splitting of surface-bound AlH<sub>2</sub>(Me-amd) into AlH<sub>2</sub> and Me-amd adsorbates on the (111) face of copper, Me-amd: N,N'-dimethylacetamidinate by harmonic transition-state theory on RPBE//rev-vdW-DF2 (remark: DFT didn't follow the whole path; the reactant is unbound in this method, so this means little) → log10 of the forward rate constant in s⁻¹ (200 °C) 7.1, log10 of the forward rate constant in s⁻¹ (300 °C) 8.2, log10 of the forward rate constant in s⁻¹ (400 °C) 9.0